Relaxed structures from a DFT study of Te on S's site at the intrinsic stacking fault on (111) in ZnS (F-43m)

They can include metastable forms and reference structures, such as a clean host or a free molecule. Learned potentials proposed many of the starting structures, and made any amorphous part.

A guest at one site (S95TeZn96), relaxed in r2SCAN:
192
Lattice="11.4345 -6.6017 0 0 13.2034 0 0 0 24.9151" pbc="T T T"
S 5.708 -3.296 2.315
S 9.526 -3.301 2.315
S 0 0 2.314
S 3.813 0.002 2.315
S 7.623 0 2.326
S 1.908 3.301 2.315
S 5.727 3.306 2.316
S 9.53 3.298 2.315
S 0 6.591 2.316
S 3.811 6.602 2.326
S 7.621 6.603 2.315
S 1.905 9.9 2.315
Zn 7.614 -4.396 3.078
Zn 1.907 -1.101 3.084
Zn 5.715 -1.098 3.1
Zn 9.528 -1.104 3.1
Zn 0 2.202 3.084
Zn 3.82 2.205 3.079
Zn 7.626 2.201 3.1
Zn 1.907 5.498 3.1
Zn 5.72 5.504 3.1
Zn 9.527 5.5 3.084
Zn 0 8.792 3.078
Zn 3.808 8.803 3.1
S 7.603 -4.39 5.407
S 1.907 -1.101 5.415
S 5.712 -1.097 5.433
S 9.528 -1.108 5.434
S 0 2.201 5.415
S 3.832 2.212 5.407
S 7.629 2.203 5.433
S 1.907 5.494 5.434
S 5.723 5.505 5.433
S 9.528 5.5 5.414
S 0 8.779 5.406
S 3.806 8.805 5.433
Zn 9.508 -5.49 6.155
Zn 3.807 -2.198 6.212
Zn 7.617 -2.199 6.207
Zn 1.927 1.112 6.156
Zn 5.722 1.104 6.208
Zn 9.531 1.093 6.207
Zn 0 4.395 6.212
Zn 3.818 4.402 6.208
Zn 7.628 4.404 6.212
Zn 1.904 7.695 6.207
Zn 5.713 7.706 6.207
Zn 0 10.978 6.156
S 9.495 -5.482 8.479
S 3.804 -2.196 8.549
S 7.615 -2.201 8.54
S 1.941 1.119 8.479
S 5.723 1.107 8.541
S 9.533 1.091 8.54
S 0.001 4.391 8.549
S 3.821 4.401 8.541
S 7.632 4.405 8.549
S 1.902 7.693 8.54
S 5.713 7.709 8.54
S 0.001 10.963 8.479
Zn 0 0 9.091
Zn 5.71 -3.297 9.331
Zn 9.521 -3.304 9.324
Zn 3.815 0.008 9.324
Zn 7.623 -0.001 9.319
Zn 1.915 3.298 9.324
Zn 5.726 3.305 9.332
Zn 9.536 3.294 9.324
Zn 0.001 6.592 9.331
Zn 3.812 6.601 9.319
Zn 7.621 6.609 9.324
Zn 1.9 9.896 9.324
S 5.705 -3.294 11.671
S 9.494 -3.25 11.666
Te 0.002 -0.001 11.653
S 3.875 0.005 11.667
S 7.624 -0.001 11.657
S 9.503 3.243 11.666
S 5.731 3.308 11.671
S 1.943 3.352 11.667
S 0.001 6.586 11.671
S 3.812 6.601 11.657
S 7.561 6.607 11.666
S 1.934 9.845 11.666
Zn 9.354 -5.401 12.528
Zn 3.8 -2.194 12.46
Zn 7.592 -2.176 12.46
Zn 5.756 1.114 12.461
Zn 9.523 1.059 12.461
Zn 2.083 1.202 12.529
Zn 0.001 4.386 12.461
Zn 3.845 4.427 12.461
Zn 7.636 4.408 12.46
Zn 1.913 7.661 12.46
Zn 5.68 7.716 12.461
Zn 0.001 10.798 12.528
S 9.498 -5.484 14.846
S 3.805 -2.197 14.799
S 7.615 -2.196 14.798
S 1.939 1.118 14.846
S 5.727 1.105 14.798
S 9.529 1.089 14.798
S 0.001 4.393 14.8
S 3.821 4.406 14.799
S 7.631 4.405 14.799
S 1.907 7.691 14.798
S 5.709 7.706 14.798
S 0.001 10.966 14.846
Zn 0.001 0 15.545
Zn 5.712 -3.297 15.577
Zn 9.521 -3.282 15.598
Zn 3.834 -0.002 15.598
Zn 7.624 -0.001 15.583
Zn 1.916 3.32 15.598
Zn 5.725 3.304 15.577
Zn 9.518 3.283 15.598
Zn 0.001 6.594 15.577
Zn 3.812 6.602 15.583
Zn 7.603 6.599 15.598
Zn 1.919 9.885 15.598
S 5.718 -3.301 17.91
S 9.528 -3.294 17.925
S 0.001 0 17.892
S 3.819 -0.003 17.925
S 7.624 0 17.915
S 1.908 3.308 17.925
S 5.718 3.3 17.911
S 9.523 3.296 17.925
S 0.001 6.602 17.911
S 3.812 6.602 17.915
S 7.616 6.599 17.925
S 1.912 9.897 17.925
Zn 7.622 -4.401 18.69
Zn 1.903 -1.098 18.682
Zn 5.723 -1.105 18.695
Zn 9.53 -1.094 18.695
Zn 0.001 2.196 18.682
Zn 3.814 2.201 18.69
Zn 7.618 2.198 18.695
Zn 1.906 5.508 18.695
Zn 5.713 5.497 18.695
Zn 9.533 5.503 18.681
Zn 0.001 8.801 18.69
Zn 3.818 8.8 18.695
S 7.622 -4.401 21.022
S 1.904 -1.099 21.015
S 5.719 -1.101 21.025
S 9.529 -1.099 21.025
S 0 2.198 21.015
S 3.813 2.201 21.023
S 7.622 2.199 21.025
S 1.906 5.503 21.025
S 5.716 5.501 21.025
S 9.531 5.502 21.015
S 0 8.801 21.022
S 3.813 8.801 21.025
Zn 9.529 -5.502 21.792
Zn 3.809 -2.199 21.792
Zn 7.624 -2.201 21.799
Zn 1.906 1.1 21.793
Zn 5.717 1.1 21.799
Zn 9.529 1.101 21.799
Zn 0 4.398 21.792
Zn 3.811 4.401 21.799
Zn 7.626 4.402 21.791
Zn 1.906 7.703 21.799
Zn 5.718 7.701 21.799
Zn 0 11.003 21.792
S 9.528 -5.501 24.124
S 3.808 -2.199 24.123
S 7.621 -2.2 24.13
S 1.906 1.1 24.124
S 5.719 1.101 24.13
S 9.529 1.098 24.13
S 0 4.398 24.123
S 3.813 4.402 24.13
S 7.626 4.403 24.123
S 1.906 7.7 24.13
S 5.716 7.703 24.13
S 0 11.003 24.124
Zn 5.713 -3.298 24.899
Zn 9.528 -3.301 24.899
Zn 0 0 24.897
Zn 3.812 0 24.899
Zn 7.623 0 24.908
Zn 1.906 3.301 24.899
Zn 5.722 3.303 24.9
Zn 9.529 3.3 24.899
Zn 0 6.596 24.9
Zn 3.811 6.602 24.908
Zn 7.623 6.602 24.899
Zn 1.905 9.902 24.899

A guest at one site (S95TeZn96), relaxed in r2SCAN:
192
Lattice="11.4345 -6.6017 0 0 13.2034 0 0 0 24.9151" pbc="T T T"
S 5.716 -3.301 2.322
S 9.529 -3.301 2.327
S 0 0 2.324
S 3.812 0 2.324
S 7.623 0.001 2.322
S 1.906 3.301 2.324
S 5.717 3.301 2.327
S 9.53 3.301 2.322
S 0 6.601 2.322
S 3.812 6.601 2.322
S 7.624 6.603 2.322
S 1.906 9.903 2.327
Zn 7.621 -4.4 3.097
Zn 1.906 -1.099 3.099
Zn 5.718 -1.101 3.098
Zn 9.527 -1.099 3.097
Zn 0.001 2.2 3.099
Zn 3.811 2.2 3.099
Zn 7.625 2.201 3.097
Zn 1.906 5.502 3.098
Zn 5.719 5.503 3.097
Zn 9.528 5.501 3.098
Zn 0 8.8 3.097
Zn 3.812 8.8 3.097
S 7.619 -4.398 5.428
S 1.906 -1.101 5.43
S 5.717 -1.1 5.43
S 9.524 -1.098 5.428
S 0 2.201 5.43
S 3.812 2.201 5.43
S 7.628 2.204 5.428
S 1.906 5.501 5.43
S 5.722 5.504 5.428
S 9.529 5.502 5.43
S 0.001 8.797 5.428
S 3.812 8.797 5.428
Zn 9.524 -5.498 6.197
Zn 7.622 -2.2 6.209
Zn 11.43 -2.198 6.197
Zn 1.906 1.1 6.203
Zn 5.723 1.104 6.197
Zn 9.529 1.1 6.209
Zn 3.817 4.404 6.197
Zn 7.625 4.402 6.209
Zn 1.906 7.701 6.209
Zn 5.718 7.702 6.209
Zn 0.001 10.997 6.197
Zn 3.812 10.997 6.197
S 9.517 -5.495 8.527
S 7.624 -2.201 8.542
S 11.424 -2.193 8.527
S 1.906 1.1 8.534
S 5.73 1.106 8.527
S 9.529 1.1 8.541
S 3.823 4.409 8.527
S 7.623 4.401 8.542
S 1.906 7.703 8.542
S 5.718 7.702 8.541
S -0.001 10.989 8.527
S 3.813 10.989 8.527
Zn 5.72 -3.302 9.323
Zn 9.53 -3.301 9.327
Zn 3.831 -0.011 9.277
Zn 7.626 -0.002 9.323
Zn 1.906 3.323 9.277
Zn 5.717 3.3 9.327
Zn 9.527 3.3 9.323
Zn 0.001 6.605 9.323
Zn 3.812 6.604 9.323
Zn 7.621 6.6 9.323
Zn 11.416 6.591 9.277
Zn 1.906 9.904 9.327
S 3.846 -0.019 11.604
S 1.906 3.34 11.604
S 11.401 6.582 11.604
S 5.725 -3.303 11.66
S 9.537 -3.305 11.667
S 7.628 -0.005 11.66
S 5.71 3.296 11.667
S 9.522 3.299 11.66
S 0.002 6.609 11.66
S 3.81 6.609 11.66
S 7.618 6.597 11.66
S 1.906 9.912 11.667
Zn 1.906 1.1 12.224
Zn 3.82 -2.199 12.446
Zn 7.63 -2.204 12.448
Zn 5.72 1.092 12.446
Zn 9.529 1.1 12.442
Zn 0.006 4.407 12.446
Zn 3.806 4.407 12.446
Zn 7.617 4.398 12.448
Zn 11.427 4.403 12.446
Zn 1.906 7.709 12.448
Zn 5.718 7.702 12.442
Zn 9.527 7.694 12.446
S 7.636 -2.208 14.787
S 11.409 -2.143 14.788
Te 1.906 1.1 14.788
S 5.78 1.093 14.788
S 9.529 1.1 14.78
S 7.61 4.394 14.787
S 11.398 4.35 14.788
S 3.837 4.459 14.788
S 1.906 7.717 14.787
S 5.717 7.702 14.78
S 9.467 7.695 14.788
S 3.849 10.952 14.788
Zn 9.541 -3.308 15.57
Zn 7.661 -0.018 15.577
Zn 11.431 0.041 15.577
Zn 5.706 3.294 15.57
Zn 9.495 3.277 15.577
Zn 3.815 6.643 15.577
Zn 7.586 6.584 15.577
Zn 1.906 9.916 15.57
Zn 5.751 9.879 15.577
Zn 3.99 -0.103 15.651
Zn 1.906 3.506 15.651
Zn 11.257 6.499 15.651
S 5.73 -3.305 17.911
S 9.533 -3.303 17.904
S 7.633 -0.009 17.911
S 5.713 3.298 17.904
S 9.517 3.297 17.911
S 0.003 6.614 17.911
S 3.809 6.614 17.911
S 7.614 6.593 17.911
S 1.906 9.907 17.904
S 3.846 -0.02 17.966
S 1.906 3.341 17.966
S 11.4 6.582 17.966
Zn 11.432 -4.4 18.69
Zn 5.749 -1.119 18.725
Zn 9.54 -1.103 18.686
Zn 3.814 2.202 18.69
Zn 7.616 2.192 18.686
Zn 11.431 2.211 18.686
Zn 1.906 5.538 18.725
Zn 5.706 5.499 18.686
Zn 9.498 5.483 18.725
Zn 3.815 8.813 18.686
Zn 7.631 8.794 18.686
Zn 1.906 12.1 18.69
S 7.627 -4.405 21.02
S 1.906 -1.101 21.026
S 5.73 -1.108 21.048
S 9.534 -1.102 21.02
S 0 2.201 21.026
S 3.812 2.201 21.026
S 7.619 2.197 21.02
S 1.906 5.516 21.048
S 5.712 5.5 21.02
S 9.516 5.494 21.048
S -0.001 8.807 21.02
S 3.813 8.807 21.02
Zn 9.53 -5.502 21.803
Zn 3.812 -2.199 21.803
Zn 7.637 -2.208 21.808
Zn 1.906 1.1 21.8
Zn 5.716 1.099 21.803
Zn 9.529 1.1 21.794
Zn 0.001 4.401 21.803
Zn 3.81 4.401 21.803
Zn 7.61 4.393 21.808
Zn 1.906 7.718 21.808
Zn 5.717 7.702 21.793
Zn 0 11.004 21.803
S 9.529 -5.501 24.135
S 3.812 -2.2 24.135
S 7.628 -2.203 24.137
S 1.906 1.1 24.132
S 5.717 1.1 24.134
S 9.529 1.1 24.127
S 0 4.401 24.134
S 3.812 4.401 24.134
S 7.619 4.398 24.137
S 1.906 7.707 24.137
S 5.717 7.702 24.127
S 0 11.003 24.135
Zn 5.718 -3.302 24.905
Zn 9.532 -3.303 24.912
Zn 0 0 24.908
Zn 3.811 0 24.908
Zn 7.624 0 24.905
Zn 1.906 3.301 24.908
Zn 5.714 3.299 24.912
Zn 9.528 3.3 24.905
Zn 0 6.603 24.905
Zn 3.812 6.603 24.905
Zn 7.622 6.602 24.905
Zn 1.906 9.906 24.912

A guest at one site (S95TeZn96), relaxed in r2SCAN:
192
Lattice="11.4345 -6.6017 0 0 13.2034 0 0 0 24.9151" pbc="T T T"
S 5.712 -3.299 2.32
S 9.51 -3.29 2.295
S 3.813 -0.001 2.305
S 7.619 0.004 2.32
S 1.906 3.302 2.305
S 5.737 3.312 2.295
S 9.534 3.303 2.32
S -0.001 6.596 2.32
S 3.813 6.596 2.32
S 7.627 6.605 2.32
S 1.906 9.88 2.295
S -0.001 13.203 2.305
Zn 11.414 -4.389 3.047
Zn 3.833 2.213 3.047
Zn 1.906 12.079 3.047
Zn 7.619 -4.398 3.095
Zn 5.714 -1.098 3.097
Zn 9.524 -1.099 3.095
Zn 7.627 2.204 3.095
Zn 1.906 5.498 3.097
Zn 5.723 5.503 3.095
Zn 9.532 5.503 3.097
Zn 0.001 8.797 3.095
Zn 3.811 8.797 3.095
S 7.621 -4.397 5.429
S 11.399 -4.38 5.372
S 5.717 -1.1 5.433
S 9.525 -1.1 5.429
S 3.848 2.221 5.371
S 7.626 2.205 5.429
S 1.906 5.501 5.433
S 5.722 5.502 5.429
S 9.53 5.502 5.433
S 0.002 8.799 5.428
S 3.81 8.799 5.429
S 1.906 12.062 5.371
Zn 1.906 1.1 5.975
Zn 3.815 -2.202 6.208
Zn 7.623 -2.2 6.215
Zn 5.72 1.099 6.208
Zn 9.529 1.101 6.202
Zn 0.001 4.404 6.208
Zn 3.812 4.404 6.209
Zn 7.623 4.402 6.215
Zn 11.433 4.4 6.208
Zn 1.906 7.702 6.215
Zn 5.718 7.702 6.202
Zn 9.526 7.701 6.208
S 11.403 -2.145 8.547
Te 1.907 1.101 8.532
S 5.78 1.101 8.547
S 9.529 1.101 8.536
S 11.404 4.348 8.547
S 3.843 4.456 8.547
S 5.717 7.702 8.536
S 9.466 7.703 8.547
S 3.844 10.949 8.547
S 7.633 -2.205 8.551
S 7.614 4.396 8.551
S 1.906 7.713 8.551
Zn 9.536 -3.304 9.343
Zn 7.66 -0.012 9.339
Zn 11.427 0.039 9.338
Zn 5.711 3.297 9.343
Zn 9.5 3.276 9.338
Zn 3.819 6.64 9.338
Zn 7.586 6.59 9.339
Zn 1.906 9.911 9.343
Zn 5.747 9.877 9.339
Zn 3.989 -0.102 9.402
Zn 1.905 3.505 9.402
Zn 11.258 6.501 9.401
S 5.725 -3.306 11.677
S 9.534 -3.303 11.681
S 3.844 -0.018 11.722
S 7.632 -0.004 11.677
S 1.906 3.338 11.722
S 5.712 3.298 11.681
S 9.521 3.297 11.677
S 0 6.611 11.677
S 3.812 6.611 11.677
S 7.615 6.598 11.677
S 11.403 6.584 11.721
S 1.906 9.909 11.681
Zn 1.906 1.101 12.425
Zn 7.628 -2.203 12.462
Zn 11.423 -2.184 12.482
Zn 5.738 1.103 12.482
Zn 9.529 1.101 12.465
Zn 3.824 4.418 12.482
Zn 7.618 4.399 12.462
Zn 11.427 4.383 12.482
Zn 1.906 7.708 12.462
Zn 5.717 7.702 12.466
Zn 9.509 7.705 12.482
Zn 3.82 10.984 12.482
S 9.523 -5.498 14.813
S 7.622 -2.2 14.799
S 11.428 -2.197 14.813
S 1.906 1.1 14.777
S 5.724 1.104 14.813
S 9.529 1.1 14.801
S 3.818 4.405 14.813
S 7.625 4.402 14.799
S 1.906 7.7 14.799
S 5.717 7.702 14.801
S 0 10.996 14.813
S 3.812 10.996 14.813
Zn 5.721 -3.303 15.582
Zn 9.523 -3.298 15.586
Zn 0.004 0.002 15.567
Zn 3.809 0.002 15.567
Zn 7.627 -0.001 15.582
Zn 1.906 3.297 15.567
Zn 5.723 3.304 15.586
Zn 9.526 3.299 15.582
Zn 0 6.606 15.582
Zn 3.812 6.606 15.582
Zn 7.62 6.6 15.582
Zn 1.906 9.896 15.586
S 5.718 -3.302 17.912
S 9.527 -3.3 17.915
S 0.002 0.001 17.901
S 3.81 0.001 17.901
S 7.624 0 17.912
S 1.906 3.299 17.901
S 5.719 3.302 17.916
S 9.528 3.3 17.912
S 0 6.603 17.912
S 3.812 6.603 17.912
S 7.622 6.602 17.912
S 1.906 9.901 17.915
Zn 7.622 -4.402 18.688
Zn 1.906 -1.099 18.68
Zn 5.715 -1.099 18.679
Zn 9.529 -1.099 18.688
Zn 0.001 2.2 18.68
Zn 3.811 2.2 18.68
Zn 7.624 2.2 18.688
Zn 1.906 5.498 18.679
Zn 5.717 5.503 18.688
Zn 9.532 5.503 18.678
Zn -0.001 8.802 18.688
Zn 3.813 8.802 18.688
S 7.621 -4.401 21.019
S 1.906 -1.1 21.012
S 5.714 -1.099 21.01
S 9.527 -1.099 21.019
S 0 2.2 21.012
S 3.811 2.201 21.012
S 7.625 2.201 21.019
S 1.906 5.498 21.01
S 5.719 5.503 21.019
S 9.532 5.503 21.01
S 0 8.801 21.019
S 3.812 8.801 21.019
Zn 9.529 -5.501 21.787
Zn 3.811 -2.201 21.787
Zn 7.618 -2.198 21.787
Zn 1.906 1.1 21.787
Zn 5.717 1.101 21.787
Zn 9.529 1.1 21.796
Zn 0 4.401 21.787
Zn 3.812 4.401 21.787
Zn 7.628 4.404 21.787
Zn 1.906 7.697 21.787
Zn 5.717 7.702 21.797
Zn 0 11.003 21.787
S 9.528 -5.5 24.118
S 7.614 -2.195 24.118
S 11.433 -2.2 24.118
S 1.906 1.1 24.118
S 5.718 1.102 24.118
S 9.529 1.1 24.129
S 3.814 4.401 24.118
S 7.632 4.406 24.118
S 1.906 7.692 24.118
S 5.717 7.702 24.129
S 0.001 11.001 24.118
S 3.811 11.001 24.118
Zn 5.714 -3.3 24.902
Zn 9.52 -3.296 24.882
Zn 3.813 -0.001 24.889
Zn 7.621 0.002 24.902
Zn 1.906 3.303 24.889
Zn 5.726 3.306 24.882
Zn 9.532 3.302 24.902
Zn -0.001 6.599 24.902
Zn 3.812 6.599 24.902
Zn 7.625 6.604 24.902
Zn 11.433 6.601 24.889
Zn 1.906 9.893 24.882

A guest at one site (S95TeZn96), relaxed in r2SCAN:
192
Lattice="11.4345 -6.6017 0 0 13.2034 0 0 0 24.9151" pbc="T T T"
Zn 5.731 -3.309 0.005
Zn 9.53 -3.302 0
Zn 3.81 -0.001 0
Zn 1.905 3.3 0
Zn 5.704 3.293 0.005
Zn 9.529 3.302 0
Zn 0 6.617 0.005
Zn 7.625 6.601 0
Zn 1.906 9.904 0
S 5.722 -3.304 2.335
S 9.529 -3.301 2.332
S 0 0 2.329
S 3.811 0 2.332
S 7.623 0 2.324
S 1.906 3.3 2.332
S 5.713 3.298 2.335
S 9.529 3.301 2.332
S 0 6.607 2.335
S 3.812 6.602 2.324
S 7.624 6.602 2.332
S 1.906 9.903 2.332
Zn 7.626 -4.403 3.11
Zn 1.905 -1.1 3.105
Zn 5.719 -1.1 3.102
Zn 9.528 -1.099 3.102
Zn 0 2.2 3.105
Zn 3.809 2.199 3.11
Zn 7.623 2.2 3.102
Zn 1.907 5.502 3.102
Zn 5.716 5.502 3.102
Zn 9.53 5.502 3.105
Zn 0 8.806 3.11
Zn 3.812 8.801 3.102
S 7.624 -4.401 5.441
S 1.906 -1.1 5.437
S 5.718 -1.099 5.434
S 9.528 -1.1 5.434
S 0 2.2 5.437
S 3.811 2.2 5.44
S 7.624 2.2 5.434
S 1.907 5.501 5.433
S 5.717 5.503 5.434
S 9.529 5.502 5.437
S 0 8.803 5.44
S 3.811 8.801 5.434
Zn 9.53 -5.502 6.213
Zn 3.813 -2.201 6.206
Zn 7.622 -2.199 6.21
Zn 1.905 1.1 6.212
Zn 5.719 1.101 6.21
Zn 9.529 1.099 6.21
Zn 0 4.403 6.206
Zn 3.813 4.402 6.21
Zn 7.622 4.401 6.206
Zn 1.906 7.7 6.21
Zn 5.716 7.703 6.21
Zn 0 11.004 6.213
S 9.528 -5.501 8.544
S 3.815 -2.202 8.537
S 7.621 -2.198 8.542
S 1.907 1.101 8.544
S 5.721 1.102 8.541
S 9.529 1.097 8.541
S 0 4.404 8.537
S 3.815 4.403 8.541
S 7.621 4.4 8.537
S 1.906 7.698 8.541
S 5.714 7.704 8.542
S 0 11.002 8.544
Zn 5.718 -3.301 9.325
Zn 9.529 -3.295 9.314
Zn 0.001 0 9.323
Zn 3.817 -0.002 9.313
Zn 7.623 0 9.327
Zn 1.906 3.306 9.314
Zn 5.717 3.301 9.325
Zn 9.525 3.298 9.314
Zn 0 6.602 9.325
Zn 3.812 6.602 9.326
Zn 7.619 6.599 9.314
Zn 1.911 9.9 9.313
S 9.53 -3.288 11.648
S 3.824 -0.007 11.647
S 1.907 3.314 11.648
S 9.518 3.294 11.648
S 7.612 6.595 11.648
S 1.918 9.896 11.647
S 5.72 -3.302 11.662
S 0.001 0 11.659
S 7.624 0 11.663
S 5.717 3.3 11.662
S 0.001 6.603 11.662
S 3.812 6.602 11.663
Zn 9.511 -5.491 12.402
Zn 3.814 -2.202 12.445
Zn 7.623 -2.2 12.446
Zn 1.926 1.111 12.402
Zn 5.719 1.1 12.446
Zn 9.529 1.099 12.446
Zn 0.001 4.403 12.445
Zn 3.813 4.402 12.446
Zn 7.622 4.4 12.445
Zn 1.907 7.7 12.446
Zn 5.717 7.702 12.446
Zn 0.001 10.981 12.402
S 9.494 -5.481 14.731
S 1.943 1.12 14.73
S 0.001 10.961 14.73
S 3.814 -2.202 14.783
S 7.622 -2.2 14.783
S 5.721 1.101 14.782
S 9.53 1.097 14.782
S 0.001 4.401 14.784
S 3.815 4.402 14.782
S 7.623 4.4 14.784
S 1.907 7.699 14.782
S 5.716 7.703 14.783
Zn 0.001 0 15.341
Zn 5.72 -3.302 15.566
Zn 9.531 -3.298 15.564
Zn 3.815 -0.004 15.564
Zn 7.624 0 15.559
Zn 1.905 3.304 15.564
Zn 5.717 3.3 15.566
Zn 9.526 3.3 15.564
Zn 0.001 6.603 15.565
Zn 3.812 6.601 15.559
Zn 7.622 6.598 15.564
Zn 1.911 9.902 15.564
S 5.728 -3.307 17.901
S 9.501 -3.246 17.902
Te 0.001 -0.001 17.9
S 3.875 -0.003 17.901
S 7.624 0 17.893
S 9.496 3.248 17.902
S 5.708 3.295 17.901
S 1.936 3.356 17.901
S 0.001 6.613 17.9
S 3.812 6.601 17.893
S 7.561 6.599 17.902
S 1.94 9.849 17.901
Zn 7.631 -4.406 18.686
Zn 5.755 -1.116 18.689
Zn 9.525 -1.061 18.689
Zn 3.805 2.196 18.686
Zn 7.592 2.176 18.689
Zn 1.912 5.54 18.688
Zn 5.681 5.485 18.689
Zn 0.001 8.81 18.686
Zn 3.844 8.778 18.688
Zn 2.085 -1.203 18.759
Zn 0.001 2.405 18.759
Zn 9.352 5.399 18.759
S 7.627 -4.403 21.019
S 5.727 -1.109 21.024
S 9.532 -1.088 21.024
S 3.809 2.198 21.018
S 7.612 2.196 21.024
S 1.904 5.513 21.023
S 5.708 5.493 21.024
S 0.001 8.806 21.018
S 3.824 8.798 21.024
S 1.941 -1.121 21.076
S 0.001 2.24 21.076
S 9.495 5.481 21.076
Zn 9.528 -5.501 21.801
Zn 3.843 -2.219 21.837
Zn 7.634 -2.202 21.8
Zn 1.908 1.101 21.801
Zn 5.711 1.092 21.8
Zn 9.526 1.11 21.8
Zn 0.001 4.436 21.837
Zn 3.801 4.399 21.8
Zn 7.593 4.383 21.837
Zn 1.91 7.711 21.799
Zn 5.725 7.693 21.8
Zn 0.001 11 21.801
S 9.529 -5.501 24.138
S 7.628 -2.202 24.133
S 1.906 1.1 24.138
S 5.714 1.097 24.133
S 9.528 1.105 24.133
S 3.807 4.399 24.133
S 1.907 7.707 24.133
S 5.721 7.698 24.133
S 0 11.002 24.138
S 3.824 -2.208 24.16
S 0 4.416 24.16
S 7.611 4.394 24.16
Zn 0 0 24.912
Zn 7.623 0 24.906
Zn 3.812 6.602 24.906

A guest at one site (S95TeZn96), relaxed in r2SCAN:
192
Lattice="11.4345 -6.6017 0 0 13.2034 0 0 0 24.9151" pbc="T T T"
S 5.727 -3.305 2.322
S 9.499 -3.245 2.322
Te 0 0.001 2.321
S 3.874 -0.001 2.322
S 7.623 0.001 2.313
S 9.496 3.249 2.322
S 5.707 3.296 2.322
S 1.935 3.357 2.322
S 0 6.614 2.322
S 3.811 6.603 2.313
S 7.56 6.601 2.322
S 1.939 9.85 2.322
Zn 7.63 -4.404 3.108
Zn 5.754 -1.114 3.109
Zn 9.523 -1.06 3.109
Zn 3.804 2.197 3.108
Zn 7.592 2.177 3.109
Zn 1.911 5.542 3.109
Zn 5.68 5.488 3.109
Zn 0 8.812 3.108
Zn 3.843 8.779 3.109
Zn 2.084 -1.202 3.179
Zn 0 2.407 3.179
Zn 9.351 5.4 3.179
S 7.626 -4.402 5.44
S 5.727 -1.107 5.444
S 9.531 -1.087 5.444
S 3.808 2.2 5.44
S 7.612 2.197 5.444
S 1.904 5.514 5.444
S 5.708 5.495 5.444
S 0 8.807 5.44
S 3.823 8.799 5.444
S 1.94 -1.119 5.496
S 0 2.241 5.496
S 9.494 5.483 5.496
Zn 9.527 -5.499 6.222
Zn 7.633 -2.201 6.221
Zn 1.908 1.102 6.222
Zn 5.711 1.093 6.221
Zn 9.525 1.111 6.221
Zn 3.801 4.401 6.221
Zn 1.91 7.713 6.221
Zn 5.723 7.695 6.221
Zn 0 11.002 6.222
Zn 3.842 -2.217 6.257
Zn 0 4.437 6.257
Zn 7.592 4.385 6.257
S 9.528 -5.5 8.558
S 3.824 -2.207 8.58
S 7.627 -2.201 8.554
S 1.906 1.102 8.558
S 5.714 1.098 8.554
S 9.527 1.106 8.554
S 0 4.416 8.58
S 3.807 4.401 8.554
S 7.611 4.395 8.58
S 1.907 7.707 8.554
S 5.72 7.7 8.554
S 0 11.003 8.558
Zn 5.73 -3.307 9.346
Zn 9.53 -3.3 9.34
Zn 0 0.001 9.337
Zn 3.811 0 9.34
Zn 7.623 0.001 9.334
Zn 1.905 3.302 9.34
Zn 5.704 3.295 9.346
Zn 9.529 3.303 9.34
Zn 0 6.618 9.346
Zn 3.811 6.603 9.334
Zn 7.624 6.602 9.34
Zn 1.906 9.905 9.34
S 5.721 -3.302 11.679
S 9.528 -3.3 11.675
S 0 0.001 11.673
S 3.811 0.001 11.675
S 7.623 0.001 11.671
S 1.906 3.302 11.675
S 5.713 3.3 11.679
S 9.529 3.302 11.675
S 0 6.608 11.679
S 3.811 6.603 11.671
S 7.623 6.603 11.675
S 1.905 9.903 11.675
Zn 9.529 -5.501 12.455
Zn 3.812 -2.2 12.452
Zn 7.625 -2.198 12.457
Zn 1.905 1.101 12.455
Zn 5.718 1.099 12.457
Zn 9.526 1.102 12.457
Zn 0 4.403 12.452
Zn 3.81 4.404 12.457
Zn 7.622 4.402 12.452
Zn 1.908 7.704 12.457
Zn 5.717 7.701 12.457
Zn 0 11.004 12.455
S 9.529 -5.5 14.79
S 3.81 -2.199 14.787
S 7.622 -2.198 14.792
S 1.906 1.101 14.79
S 5.719 1.101 14.792
S 9.528 1.1 14.792
S 0 4.401 14.787
S 3.812 4.404 14.792
S 7.624 4.403 14.787
S 1.907 7.702 14.792
S 5.716 7.703 14.792
S 0 11.004 14.79
Zn 5.714 -3.298 15.563
Zn 9.529 -3.299 15.564
Zn 0 0.001 15.565
Zn 3.812 0.001 15.564
Zn 7.623 0.001 15.571
Zn 1.906 3.303 15.564
Zn 5.72 3.304 15.563
Zn 9.528 3.302 15.564
Zn 0 6.6 15.563
Zn 3.812 6.603 15.571
Zn 7.622 6.602 15.564
Zn 1.906 9.903 15.564
S 5.71 -3.295 17.894
S 9.527 -3.299 17.895
S 0 0.001 17.895
S 3.813 0.002 17.895
S 7.623 0.001 17.903
S 1.907 3.302 17.895
S 5.725 3.306 17.894
S 9.529 3.3 17.895
S 0 6.594 17.894
S 3.811 6.603 17.903
S 7.622 6.604 17.895
S 1.905 9.902 17.894
Zn 7.615 -4.396 18.658
Zn 1.907 -1.1 18.666
Zn 5.716 -1.097 18.677
Zn 9.528 -1.101 18.677
Zn 0 2.204 18.666
Zn 3.819 2.206 18.658
Zn 7.625 2.202 18.677
Zn 1.906 5.5 18.677
Zn 5.719 5.504 18.677
Zn 9.527 5.502 18.666
Zn 0 8.795 18.658
Zn 3.809 8.804 18.677
S 7.605 -4.389 20.987
S 1.907 -1.1 20.997
S 5.714 -1.096 21.01
S 9.528 -1.104 21.01
S 0 2.203 20.997
S 3.83 2.212 20.987
S 7.627 2.203 21.01
S 1.907 5.498 21.01
S 5.721 5.506 21.01
S 9.528 5.502 20.997
S 0 8.782 20.987
S 3.807 8.805 21.01
Zn 9.508 -5.489 21.741
Zn 1.926 1.113 21.741
Zn 0 10.98 21.741
Zn 3.809 -2.198 21.786
Zn 7.619 -2.198 21.786
Zn 5.721 1.104 21.786
Zn 9.529 1.097 21.786
Zn 0 4.399 21.786
Zn 3.816 4.404 21.786
Zn 7.626 4.404 21.786
Zn 1.905 7.698 21.786
Zn 5.714 7.706 21.786
S 9.494 -5.481 24.066
S 3.811 -2.199 24.122
S 7.62 -2.199 24.119
S 1.94 1.121 24.066
S 5.719 1.104 24.119
S 9.53 1.098 24.119
S 0 4.402 24.122
S 3.815 4.403 24.119
S 7.623 4.402 24.122
S 1.904 7.7 24.119
S 5.715 7.706 24.119
S 0 10.964 24.066
Zn 0 0.001 24.677
Zn 5.717 -3.3 24.902
Zn 9.53 -3.296 24.899
Zn 3.814 -0.001 24.899
Zn 7.623 0.001 24.893
Zn 1.905 3.305 24.899
Zn 5.717 3.302 24.902
Zn 9.525 3.301 24.899
Zn 0 6.603 24.902
Zn 3.811 6.603 24.893
Zn 7.62 6.6 24.899
Zn 1.909 9.903 24.899
